Simulation summary

Experiment gives Si0.5Ge0.5 (alloy, amorphous) an optical gap of 1.45 eV (film, hydrogenated a-Si,Ge:H, about 50 at.% Ge, glow discharge, Tauc plot). Calculations on ordered Si₀.₅Ge₀.₅ in No. 9 (-3% biaxial (010) strain at constant perpendicular cell length) with GFN1-xTB (tight binding) yield a calculated band gap of 0.0 eV.
In experiments on InGaO3 (β-Ga2O3 type, C2/m) at ambient pressure, the band gap is 3.3 eV (approximate). With PBE, we obtain for monoclinic InGaO3 in C2/m (at 2.5 GPa) a calculated band gap of 1.5 eV.
With PBEsol, we obtain for ScGaAlN3 in Imm2 (on the lattice of ScInAlN3) a calculated band gap of 1.5 eV.
With HSE06@PBE, we obtain for Zn₃S₂Se in No. 119 ((001)-plane biaxial strain: -1%) a calculated band gap of 2.9 eV.
With LAK, we obtain for ordered Ba₀.₅Sr₀.₅TaO₃ in No. 38 ([100] axis strained uniaxially by +2.4%) a calculated band gap of 0.0 eV.
With PBE+D4, we obtain for ordered Ga₀.₅Al₀.₅As₀.₅Sb₀.₅ in No. 160 a calculated band gap of 0.0 eV.
In experiments on CdSe (P63mc), the band gap is 1.74 eV (300 K). With PBEsol, we obtain for wurtzite CdSe a calculated band gap of 0.5 eV.
In the lab, GeTe (amorphous) shows an optical gap of 0.7 eV (298 K, Tauc gap). With r²SCAN+rVV10, we obtain for GeTe in No. 186 a calculated band gap of 0.3 eV.